First-principles data

Crystal; Symmetry; System; Functional; Result
Mo2Se8TaW; Cm; -; PBE+D3(BJ); "shortest distance from Mo to its first shell of neighbours 2.536 Å; longest distance from Mo to its first shell of neighbours 2.546 Å"
Mo5W2; C2/m; -; PBEsol; "shortest distance from Mo to its first shell of neighbours 2.715 Å; longest distance from Mo to its first shell of neighbours 2.724 Å"
Mo3ReS5Se3; Cm; -; PBE+D3(BJ); "shortest distance from Mo to its first shell of neighbours 2.396 Å; longest distance from Mo to its first shell of neighbours 2.569 Å"
MoReSe8W2; Pm; -; PBE+D3(BJ); "shortest distance from Mo to its first shell of neighbours 2.489 Å; longest distance from Mo to its first shell of neighbours 2.820 Å"
ordered NbW0.5Mo0.5S4; Cm; -; PBE+D3(BJ); "shortest distance from Mo to its first shell of neighbours 2.407 Å; longest distance from Mo to its first shell of neighbours 2.417 Å"
ordered Mo0.5W0.5O3; P4mm; +2.4% (110) biaxial strain, out-of-plane dimension fixed; PBEsol; shortest distance from Mo to its first shell of neighbours 1.712 Å
WMoS2Se2; Pm; -; r2SCAN+D3(BJ); "shortest distance from Mo to its first shell of neighbours 2.404 Å; longest distance from Mo to its first shell of neighbours 2.530 Å"